Calculated properties

When PdPtGe₂ in Pmm2, No. 25 (in the PdNiGe₂ lattice) is calculated with PBEsol, the density of states at the Fermi level is 0.143 states/eV per atom.
When BiGaSe₂Te in R3m, No. 160 is calculated with PBE+D3(BJ), the density of states at the Fermi level is 0.086 states/eV per atom.
When NiSi in Pmmn, No. 59 is calculated with LDA, the density of states at the Fermi level is 0.266 states/eV per atom and the mean Fermi velocity is 5.828 10⁵ m/s.
When Ge₃C in R3m, No. 160 (pressure: 8 GPa) is calculated with PBE, the density of states at the Fermi level is 0.155 states/eV per atom and the mean Fermi velocity is 5.643 10⁵ m/s.
When γ′-Fe4C in Pm-3m (+1% biaxial strain in the (001) plane) is calculated with PBE, the density of states at the Fermi level is 1.172 states/eV per atom, the spin polarisation near the Fermi level is -80.96 %, the largest spin moment on one atom is 3.079 μB, the energy relative to the unstrained cell is 2.321 meV/atom and the mean in-plane stress, positive in tension is 3.363 GPa.
When rock-salt TiC is calculated with PBEsol, the density of states at the Fermi level is 0.153 states/eV per atom and the mean Fermi velocity is 5.573 10⁵ m/s.
When WNbS₂Te₂ in P3m1, No. 156 (uniaxially strained by -2% along [11-20]) is calculated with rVV10, the density of states at the Fermi level is 0.856 states/eV per atom, the energy relative to the unstrained cell is 3.841 meV/atom and the uniaxial stress, positive in tension is -2.667 GPa.
We ran PBE on Ir₂TlPb₂ in P-3m1, No. 164 (+2.4% strain along [0001], no Poisson relaxation) and found that its density of states at the Fermi level is 0.353 states/eV per atom.
When ZrN in Fm-3m (on the lattice of InN) is calculated with PBE, the density of states at the Fermi level is 0.372 states/eV per atom, the mean Fermi velocity is 9.444 10⁵ m/s, the shear modulus (Hill average) is 123.4 GPa, the Young's modulus (Hill average) is 301.7 GPa, the elastic constant C11 is 374.0 GPa and the elastic constant C12 is 84.45 GPa. In the lab, unstrained ZrN (NaCl type, Fm-3m) shows a shear modulus of 159 GPa. In the lab, unstrained ZrN (cubic, Fm-3m) shows a Young's modulus of 500 GPa. In the lab, unstrained ZrN (rock salt, Fm-3m) shows a C11 of 471 GPa and a C12 of 88 GPa.
We ran PBE on TaVC₂ in P-6m2, No. 187 (pressure: 3 GPa) and found that its density of states at the Fermi level is 0.425 states/eV per atom and its mean Fermi velocity is 4.214 10⁵ m/s.
We ran PBE on TiBiRu2O6 in R3 and found that its density of states at the Fermi level is 1.091 states/eV per atom.
We ran SCAN on Si2CGe in R3m and found that its density of states at the Fermi level is 0.207 states/eV per atom and its mean Fermi velocity is 8.412 10⁵ m/s.
When Zr₃C in R-3c, No. 167 is calculated with LDA, the density of states at the Fermi level is 0.892 states/eV per atom.
We ran PBE on a free-standing 2D crystal of MnFeBr₄ (uniaxially strained in-plane by +1%, normal to a shortest lattice vector) and found that its density of states at the Fermi level is 0.771 states/eV per atom, its spin polarisation near the Fermi level is -100 % and its largest spin moment on one atom is 4.426 μB.
When Bi2Te3-type In₂Te₃ is calculated with r²SCAN+D3(BJ)-ATM, the density of states at the Fermi level is 0.206 states/eV per atom.
We ran SCAN on IrSe2 in P-3m1 (+2.4% biaxial strain in the (0001) plane, other dimensions held) and found that its density of states at the Fermi level is 0.623 states/eV per atom and its mean Fermi velocity is 4.092 10⁵ m/s.